Simulation summary

| Formula | Space group | Case | Method | Remark | Result |
|---|---|---|---|---|---|
| zinc blende Si0.5Ge0.5 | - | Rh dopant on a Si site (Rh(Si)), ordered-alloy cell, N↑ − N↓ equivalent to 0 μB with defect charge +1 and 1 μB with defect charge 0 | HISS | the same atoms are lower as another defect; such values missed their lab check | vertical emission energy for radiative capture of an electron by the defect in charge state +1 0.61 eV; vertical photoionization energy for electron emission from charge state 0 0.94 eV; vertical transition energy for radiative hole capture, initial charge state 0 0.42 eV; vertical photoionisation energy for hole release from charge state +1 0.74 eV |
| the reaction AlI* + H* → Al* + HI* on Cu(111) | - | - | rev-vdW-DF2 | this method puts whole depositions too far uphill | reaction energy at infinite separation of the adsorbed species 1.81 eV |
| dissociation step *CH3C(C)CH → *CH3CC + *CH on the (110) facet of Mo | - | - | RPBE//rev-vdW-DF2 | not checked against measurements | reaction energy at infinite separation of the adsorbed species -0.83 eV |
| CoSi2 | Fm-3m | Al diffusion via vacancies, Si-site species + V_Si pair, chemical-potential range cut off by elemental precipitation or spontaneous vacancies, stability against other compounds not imposed | RPBE on r²SCAN geometries | the same calculation in r2SCAN missed its lab check; a structure wasn't relaxed in its final electronic state; a saddle isn't fully relaxed; an upper bound; diffusion in real samples may be far faster | diffusion activation energy at the equilibrium vacancy concentration under Co-rich conditions 2.94 eV; diffusion activation energy at the equilibrium vacancy concentration under Si-rich conditions 3.56 eV |
| gas-phase dissociative ionization e⁻ + Rh(EtCp)(CO) → Rh(EtCp)⁺ + CO + 2 e⁻ | - | - | ωB97M-V//ωB97X-D3(BJ) | not checked against measurements; a ground state's spin is unsure | thermochemical threshold at 0 K 8.07 eV |
| gas-phase dissociation ZrCpMe → ZrCp + CH3 | - | - | r²SCAN-D4//ωB97X-D3(BJ) | not checked against measurements; a ground state's spin is unsure | bond dissociation energy (BDE) at 0 K 2.83 eV |
| HfZrO4 | Pc | W on Hf's site, net spin 1 μB at charge +1 and 2 μB at charge 0 | r²SCAN | such barriers missed their lab check, and real ones can be far lower | classical electron capture barrier at charge +1 from the configuration coordinate diagram 0.24 eV; Marcus activation energy for electron capture by the defect in charge state +1 0.21 eV |
| bare (0001) face of ruthenium | - | reaction MoCp2H2 → MoH(C5H5)2* + H* (MoCp2H2 = bis(cyclopentadienyl)dihydridomolybdenum), 1.01 nm² supercell | RPBE//r²SCAN+rVV10 | r2SCAN+rVV10 missed its lab check on barriers; a higher saddle may lie on the way; a lower path may exist; a structure isn't fully relaxed | apparent activation energy relative to the separated reactants -0.01 eV |
| amorphous SiO2 with 1.4 free OH per nm² | - | etch step (*O)3Si(OH) + HF(g) + HF(g) → (*O)2SiF(OH) + *OH + HF(g) (HF breaking the Si-O back bond, with a second HF as the proton's relay), at the Si that starts bonded to O at 1.62, O at 1.63, O at 1.65 and O at 1.66 Å, whose 1.66 Å bond breaks, 1.45 nm² cell | r²SCAN+rVV10 | this method missed its lab check on barriers; a higher saddle may lie on the way; one patch of a glass that a learned potential made; one site of one small amorphous model; the surface is metastable, as it has a lower form | E_TS (relative to separated reactants) -0.42 eV; reverse activation energy relative to the adsorbed products 2.19 eV |
| non-polar orthorhombic (Pbcn) HfO2 with Al on 6.25% of the cation sites and compensating vacancies on 1.56% of the O sites | - | clamped to the polar phase's (111) plane at +1% biaxial strain, in its own lowest orientation, one quasi-random Hf30Al2O63 cell | r²SCAN | not checked against measurements | pseudocubic short-axis length 4.976 Å; intermediate pseudocubic lattice constant 5.149 Å; longest edge of the pseudocubic cell 5.520 Å |
| SiMe2(NMe2)2 adsorbed on AlN(0001), with NH2 on three in four of the top Al atoms and NH3 on the rest | - | non-dissociative adsorption, θ = 1.00 nm⁻² | r²SCAN+rVV10 | not checked against measurements; the slab has an unscreened polarization field | electronic adsorption energy ΔE_ads, exothermic negative -0.60 eV |
| monoclinic HfO2 | - | Mn dopant on a Hf site (Mn(Hf)), charge 0, spin 3/2, about C1 symmetry, nucleus: Hf with 7 O at 2.05 to 2.27 Å, 3.29 Å from the atom with the most spin | r²SCAN on HSE06 geometries | - | local spin population from Voronoi analysis 0.005 electrons |
| a-In–Ga–Zn–O with cation ratio In:Ga:Zn = 10:1:1 | - | In atom (bonded to 6 O; 2.89 Å from the defect) at interstitial H (charge -1; as a hydroxyl; nearest metals In at 2.4 Å, In at 2.5 Å, In at 2.6 Å, In at 2.9 Å and In at 3.1 Å) | r²SCAN | not checked against measurements; a learned potential made the glass; it may ionize in a larger cell; metals trap two of the electrons, and in HSE06 such forms are almost never as stable as charge +1; without the cell's charged background, about 0.2 eV higher per unit of positive charge; with the core hole its sign may differ | initial-state ΔBE(In 1s) vs. the In mean in the defect-free film 0.28 eV; initial-state contribution to the In 1s binding energy shift, referenced to the same atom with no defect present 0.26 eV |
| gaseous MoF(NH2) | - | name: amidofluoromolybdenum | B2GP-PLYP-D3(BJ)//ωB97X-D3(BJ) | not checked against measurements; a ground state's spin is unsure; spin-contaminated | adiabatic electron affinity E_ea 0.71 eV; vertical detachment energy of the anion 0.73 eV |
| WHF4⁻(g) → WF4(g) + H⁻(g) | - | - | ωB97M-V//ωB97X-D3(BJ) | not checked against measurements | D(0 K) 3.89 eV |
| hydroxylated rutile SnO2(110), with 4.7 terminal OH and 4.7 bridging OH per nm², after adsorbing 0.8 HF per nm² | - | 1.29 nm² surface cell | r²SCAN+rVV10 | from a provisional projection; sensitive to the slab's thickness | arithmetic mean of the F-Sn ICOHP over added F atoms bonded to 1 Sn -5.03 eV; ICOBI-derived mean bond order of F–Sn bonds formed by added F having 1 Sn in the first coordination shell 0.46 |
| atomic Cl adsorbed on bare β-Si3N4(0001) | - | coverage 0.67 per nm² | RPBE-D3//r²SCAN+rVV10 | not checked against measurements; the surface is metastable, as it has a lower form | electronic adsorption energy ΔE_ads, exothermic negative -3.10 eV; adsorption energy E_ads, with ½ E(Cl2) as the adsorbate reference -1.80 eV |
| a-In–Ga–Zn–O with cation ratio In:Ga:Zn = 5:1:6 | - | O atom (bonded to 1 In and 2 Zn; 3.87 Å from the defect) at interstitial H (charge +1; as a hydroxyl; nearest metals Zn at 2.2 Å, Zn at 2.3 Å, Zn at 2.4 Å, In at 2.8 Å and In at 2.9 Å) | r²SCAN | such values missed their lab check; a learned potential made the glass | ¹⁷O NMR quadrupolar coupling parameter C_Q -2.27 MHz; η_Q 0.58 |
| the gas-phase reaction MoO2Br2 + Si(NH2)(OSiH3)3 → MoO2(NH2)Br + SiBr(OSiH3)3 | - | second reactant: a molecular model of an amino group on oxide; surface modeled: silicon oxynitride | ωB97M-V//ωB97X-D3(BJ) | not checked against measurements; another of the model's groups binds in the highest saddle, which may lie too low | ΔH‡ (298 K, singlet path, vs. separated reactants) 16.9 kJ mol⁻¹ |
| a-InGaZnO4 (low density, 4.75 g/cc) | - | Ga atom (bonded to 4 O at 1.81 to 1.89 Å) (the 3rd highest in coupling of 4 such), quenched sample no. 8, free of defects | HSE06 on r²SCAN geometries | such values missed their lab check; a learned potential made the glass; the sign means little, as η is near 1 | C_Q(⁷¹Ga) 10.1 MHz |
| gas-phase reaction GeH4 → GeH2 + H2 | - | - | CCSD(T)//PBE0-D3(BJ) | the same calculation in ωB97M-V missed its lab check | H_TS − H_reactants at 298 K, single step 205.1 kJ mol⁻¹ |
| zinc blende CSi | - | Ga dopant on a Si site (Ga(Si)), μ_i = μ_i(pure element) for every species | rev-vdW-DF2 with HSE06 band edges | not checked against measurements | formation energy with the Fermi level at midgap 2.34 eV; q minimizing the formation energy E_f(q) at E_F = E_g/2 above the VBM -1 e |
| RhCl(PF3)2* → RhCl(PF3)* + PF3* on Rh(111) precovered with 6.4 Cl atoms/nm² | - | surface cell area 1.57 nm² | harmonic transition-state theory on RPBE//rev-vdW-DF2 | the saddle has no imaginary mode on a rigid slab; the saddle is mainly another motion than the bond's breaking; may be too fast, as any rise to the separated fragments isn't counted; the reactant is unbound in this method, so this means little | log10(k_f/s⁻¹) at 200 °C -0.4; log10(k_f/s⁻¹) at 300 °C 2.0; log10(k_f/s⁻¹) at 400 °C 3.7 |
| SiH2Cl2* → SiH2Cl* + Cl* on Si-terminated C54-TiSi2(111) with 17.6 Ti/nm² preadsorbed | - | surface cell area 1.36 nm² | harmonic transition-state theory on RPBE//rev-vdW-DF2 | the program warned about an electronic state; an adsorbed state may be short-lived; no saddle, as the path falls straight to the products; may be too fast, as any rise to the separated fragments isn't counted; a reactant or product has no intact minimum; further bonds break past the saddle | base-10 logarithm of the per-site reverse rate constant in s⁻¹ at 300 °C and unit coverages -19.6 |